| Crystal | Space group | System | Functional | Result |
|---|---|---|---|---|
| rhombohedral Ba2LaTaO6 | R-3, no. 148 | barium-site zirconium, site fraction 1/8 | SOGGA | ΔE_sub 3.0 eV |
| monoclinic ordered Cs0.5K0.5O | C2/c, no. 15 | neutral vacancy on the potassium sublattice, 32-atom simulation cell | r2SCAN | net spin magnetic moment per cell 1 μB |
| triclinic Ba2Ag4Sn2SeS5Te2 | P1, no. 1 | - | r2SCAN | calculated electronic band gap 0.8 eV |
| monoclinic As2O3 | C2, no. 5 | atomically thin sheet, 4 layers thick | rev-vdW-DF2 | ionization energy 6.0 eV |